Computed values

* wurtzite GaN in P63mc, P on N's site next to interstitial Be, charge +1, spin 1/2, about Cs symmetry, nucleus: Ga with 4 N at 1.93 to 1.94 Å, 4.57 Å from the atom with the most spin: PBEsol on HSE06 geometries (remark: this charge is never the stable one; the isotropic part lacks core polarization) isotropic hyperfine parameter a(⁶⁹Ga) 75.6 MHz, Ga-69 dipolar hyperfine constant A_dip (A∥ = A_iso + 2A_dip) 2.11 MHz